{"compound": "RuCp2 adsorbed on α-cristobalite SiO2(101) with 4.9 Si-CH3 per nm²", "system": "non-dissociative adsorption, θ = 0.61 nm⁻²", "method": "r2SCAN+rVV10", "sum of the net atomic Bader charges over the adsorbate [e]": 0.02, "adsorption-induced change in vacuum level, ΔE_vac [eV]": -0.06}